DFT results

According to ωB97M-V//ωB97X-D3(BJ), gas-phase negative ion formation via e⁻ + SeOCl2 → SeOCl⁻ + Cl (remark: not checked against measurements; a ground state's spin is unsure) has a thermochemical reaction threshold ΔE(0 K) of 0.03 eV.
At the B2GP-PLYP-D3(BJ)//ωB97X-D3(BJ) level, the gas-phase dissociative ionization e⁻ + ZrCl2(OMe)2 → ZrCl2(OMe) + OCH3⁺ (rearranged) + 2 e⁻ (remark: not checked against measurements) shows a thermochemical reaction threshold ΔE(0 K) of 12.20 eV.
According to r²SCAN-D4//ωB97X-D3(BJ), the gas-phase ion-pair formation e⁻ + allyl → C2H3⁺ + CH2⁻ + e⁻ (parent molecule: allyl radical) (remark: not checked against measurements) has a thermochemical reaction threshold ΔE(0 K) of 13.37 eV.
According to r²SCAN-D4//ωB97X-D3(BJ), the gas-phase reaction e + SnF(NH2) → NH2⁺ + SnF + 2e (remark: not checked against measurements) has a thermochemical reaction threshold ΔE(0 K) of 14.32 eV.
According to PBE0-D3(BJ)//ωB97X-D3(BJ), the gas-phase ion-pair formation e⁻ + TeH(vinyl) → Te(vinyl)⁺ + H⁻ + e⁻ (remark: not checked against measurements) has a thermochemical reaction threshold ΔE(0 K) of 10.21 eV.
At the PBE0-D3(BJ)//ωB97X-D3(BJ) level, electron-impact dissociative attachment of SrCl2 gas forming SrCl and Cl⁻ (remark: not checked against measurements) shows a thermochemical reaction threshold ΔE(0 K) of 1.26 eV.
According to B2GP-PLYP-D3(BJ)//ωB97X-D3(BJ), the gas-phase dissociative electron attachment e⁻ + TiCl3(OEt) → TiCl3 + OEt⁻ (remark: not checked against measurements) has a thermochemical reaction threshold ΔE(0 K) of 2.71 eV.
According to B2GP-PLYP-D3(BJ)//ωB97X-D3(BJ), the gas-phase ion-pair formation e⁻ + GaCl2(dmp) → GaCl2⁻ + dmp⁺ (rearranged) + e⁻ (dmp: 3-dimethylaminopropyl) (remark: not checked against measurements) has a thermochemical reaction threshold ΔE(0 K) of 6.14 eV.
According to ωB97M-V//ωB97X-D3(BJ), the gas-phase dissociative electron attachment e⁻ + SnOI → SnI + O⁻ (remark: not checked against measurements) has a thermochemical reaction threshold ΔE(0 K) of 1.86 eV.
According to r²SCAN-D4//ωB97X-D3(BJ), electron-impact dissociative attachment of SiH2I gas forming SiHI and H⁻ (remark: not checked against measurements) has a thermochemical reaction threshold ΔE(0 K) of 2.04 eV.
At the PBE0-D3(BJ)//ωB97X-D3(BJ) level, the gas-phase ion-pair formation e⁻ + SiHBr3 → SiBr3⁺ + H⁻ + e⁻ (remark: not checked against measurements) shows a thermochemical reaction threshold ΔE(0 K) of 10.62 eV.
At the PBE0-D3(BJ)//ωB97X-D3(BJ) level, the gas-phase dissociative electron attachment e⁻ + PhNMe2 → C7H8N⁻ (SMILES C[N]c1ccccc1) + CH3 (parent molecule: N,N-dimethylaniline) (remark: not checked against measurements) shows a thermochemical reaction threshold ΔE(0 K) of 1.43 eV.
According to CCSD(T)//ωB97X-D3(BJ), the gas-phase reaction e + NiCl(NH2) → NH2⁺ + NiCl + 2e (remark: not checked against measurements) has a thermochemical reaction threshold ΔE(0 K) of 14.41 eV.
According to B2GP-PLYP-D3(BJ)//ωB97X-D3(BJ), the gas-phase ion-pair formation e⁻ + PhEt → C8H9⁺ (SMILES C[CH]c1ccccc1) + H⁻ + e⁻ (parent molecule: ethylbenzene) (remark: not checked against measurements) has a thermochemical reaction threshold ΔE(0 K) of 9.82 eV.
At the PBE0-D3(BJ)//ωB97X-D3(BJ) level, the reaction TaO(NH2)(g) + e⁻ → TaO⁺(g) + NH2⁻(g) + e⁻ (remark: not checked against measurements) shows a thermochemical reaction threshold ΔE(0 K) of 11.38 eV.
At the r²SCAN-D4//ωB97X-D3(BJ) level, F⁻ formation from gaseous PO2F by electron-induced ion-pair dissociation, leaving PO2⁺ (remark: not checked against measurements) shows a thermochemical reaction threshold ΔE(0 K) of 12.62 eV.
At the PBE0-D3(BJ)//ωB97X-D3(BJ) level, the gas-phase dissociative ionization e⁻ + ZnHI → ZnH⁺ + I + 2 e⁻ (remark: not checked against measurements) shows a thermochemical reaction threshold ΔE(0 K) of 11.33 eV.
At the ωB97M-V//ωB97X-D3(BJ) level, the gas-phase DEA channel (CF3)2CHOH + e⁻ → CF3CHCF3⁻ + OH (parent molecule: hexafluoroisopropanol) (remark: not checked against measurements) shows a thermochemical reaction threshold ΔE(0 K) of 1.43 eV.
At the r²SCAN-D4//ωB97X-D3(BJ) level, the gas-phase dissociative ionization e⁻ + GeMe3(SMe) → GeMe2(SMe)⁺ + CH3 + 2 e⁻ (remark: not checked against measurements) shows a thermochemical reaction threshold ΔE(0 K) of 9.25 eV.
According to B2GP-PLYP-D3(BJ)//ωB97X-D3(BJ), the gas-phase dissociative ionization e⁻ + [CuF]2 → CuF⁺ + CuF + 2 e⁻ (remark: not checked against measurements) has a thermochemical reaction threshold ΔE(0 K) of 12.87 eV.
At the r²SCAN-D4//ωB97X-D3(BJ) level, the electron-induced breakup of a free B(NH3) molecule into atomic boron, the NH3⁺ cation and 2 outgoing electrons (remark: not checked against measurements; the neutral has a lower form) shows a thermochemical reaction threshold ΔE(0 K) of 10.68 eV.
According to B2GP-PLYP-D3(BJ)//ωB97X-D3(BJ), the gas-phase ion-pair formation e⁻ + HtBu-amd → CH3C(NH)NC(CH3)3⁻ + tBu⁺ + e⁻ (parent molecule: N,N'-di-tert-butylacetamidine) (remark: not checked against measurements) has a thermochemical reaction threshold ΔE(0 K) of 7.88 eV.
At the PBE0-D3(BJ)//ωB97X-D3(BJ) level, CoBr2⁺ formation from gas-phase CoOBr2 (e⁻ + CoOBr2 → CoBr2⁺ + O + 2e⁻) (remark: not checked against measurements; a ground state's spin is unsure) shows a thermochemical reaction threshold ΔE(0 K) of 11.72 eV.
According to CCSD(T)//ωB97X-D3(BJ), the gas-phase dissociative ionization e⁻ + AuMe(CO) → AuMe⁺ + CO + 2 e⁻ (remark: not checked against measurements) has a thermochemical reaction threshold ΔE(0 K) of 10.84 eV.
According to B2GP-PLYP-D3(BJ)//ωB97X-D3(BJ), the gas-phase ion-pair formation e⁻ + SnCl3(dmae) → SnCl3⁻ + dmae⁺ (rearranged) + e⁻ (dmae: 2-dimethylaminoethoxo) (remark: not checked against measurements) has a thermochemical reaction threshold ΔE(0 K) of 4.48 eV.
According to B2GP-PLYP-D3(BJ)//ωB97X-D3(BJ), the gas-phase dissociative electron attachment e⁻ + CrO(OH) → CrO⁻ + OH (remark: not checked against measurements; a ground state's spin is unsure) has a thermochemical reaction threshold ΔE(0 K) of 3.52 eV.
At the PBE0-D3(BJ)//ωB97X-D3(BJ) level, gas-phase negative ion formation via e⁻ + SnBr2I → SnBr2⁻ + I (remark: not checked against measurements) shows a thermochemical reaction threshold ΔE(0 K) of -0.73 eV.
At the PBE0-D3(BJ)//ωB97X-D3(BJ) level, the process e⁻ + ScH2(NH2) → ScH2 + NH2⁻ (dissociative attachment, gas phase) (remark: not checked against measurements) shows a thermochemical reaction threshold ΔE(0 K) of 3.72 eV.
According to ωB97M-V//ωB97X-D3(BJ), the gas-phase dissociative ionization e⁻ + Sn(O)Me → SnO⁺ + CH3 + 2 e⁻ (remark: not checked against measurements) has a thermochemical reaction threshold ΔE(0 K) of 10.07 eV.
At the r²SCAN-D4//ωB97X-D3(BJ) level, the gas-phase dissociative ionization e⁻ + TaF5(PMe3) → TaF5 + PMe3⁺ + 2 e⁻ (remark: not checked against measurements) shows a thermochemical reaction threshold ΔE(0 K) of 8.77 eV.
At the PBE0-D3(BJ)//ωB97X-D3(BJ) level, the gas-phase ion-pair formation e⁻ + InCl3(CO) → InCl3⁻ + CO⁺ + e⁻ (remark: not checked against measurements) shows a thermochemical reaction threshold ΔE(0 K) of 11.89 eV.
According to ωB97M-V//ωB97X-D3(BJ), the gas-phase dissociative electron attachment e⁻ + TaPhF4 → TaPhF3 + F⁻ (remark: not checked against measurements) has a thermochemical reaction threshold ΔE(0 K) of 2.78 eV.